Computed values

1. clean cubic TaN(100) in a distorted geometry, surface Ta atom (bonded to 5 N, and to Br of the adsorbate; 0.5 Å below the adsorbate-free surface's top heavy atom) beside reacted HBr (split into Br (on Ta) and H (on Ta)), coverage 0.65 per nm²: r²SCAN ΔSCF on r²SCAN+rVV10 geometries (remark: its lab check passed, but had no case like this; the thin slab distorts; the surface is metastable, as it has a lower form; the slab is probably too thin, so it may be 0.4 eV off; other products may be lower) tantalum 4f7/2 core-electron binding energy shift (ΔCEBE) from the same level in the substrate -0.03 eV, Ta 4f7/2 CLS in the initial-state approximation, relative to the substrate peak -0.12 eV, final-state component of the Ta 4f7/2 CLS (referenced to the substrate line) 0.09 eV
2. α-cristobalite SiO2(101) with 4.9 Q³ silanols/nm², Ta atom (bonded to 5 Cl, and to O of the surface) of intact adsorbed TaCl5, coverage 0.61 per nm²: PBEsol ΔSCF on r²SCAN+rVV10 geometries (remark: not checked against measurements; less sure for a transition metal in a compound) Ta 4f7/2 binding energy shift relative to Ta bonded to 5 Cl in gas-phase TaCl5 -0.88 eV